Q: What does TASK on r2SCAN geometries give for the extrinsic stacking fault on (111) in GaAs (space group F-43m) (repeated every 52 Å) (remark: not checked against measurements; a shift away from the gap comes only from the repetition)?
A: The computed band gap narrowing is 0.006 eV, the valence band edge relative to the perfect crystal's is 0.017 eV and the conduction band edge relative to the perfect crystal's is 0.011 eV.

Task: estimate the TASK on r2SCAN geometries result for the (4,3) stacking fault on (0001) in SiC (space group P63mc) (6H polytype, Zhdanov numbers counted towards the Si face, repeated every 48 Å) (remark: not checked against measurements).
Answer: computed band gap narrowing 0.185 eV, valence band edge relative to the perfect crystal's 0.002 eV and conduction band edge relative to the perfect crystal's -0.183 eV

Q: What does r²SCAN give for the cubic stacking inclusion, four layers thick, on (0001) in GaN (space group P63mc) (both faces together, repeated every 57 Å) (remark: not checked against measurements)?
A: The computed band gap narrowing is 0.168 eV, the valence band edge relative to the perfect crystal's is 0.089 eV and the conduction band edge relative to the perfect crystal's is -0.078 eV.